SeTe4Zn5 (P3m1), Li interstitial (Li_i) by r2SCAN+rVV10 (remark: may include the filling of a band) => binding energy of one added Li atom -0.26 eV, voltage for one added Li atom -0.26 V
Au3Ca3In (Pnma) by r2SCAN+rVV10 => volume 24.0 Å³/atom
BiY5Zn2 (I4/mcm) by r2SCAN+rVV10 => bulk modulus 60 GPa
(010)-oriented CGaHf3 surface (Cmcm) by r²SCAN => adsorption energy of F by r2SCAN -2.875 eV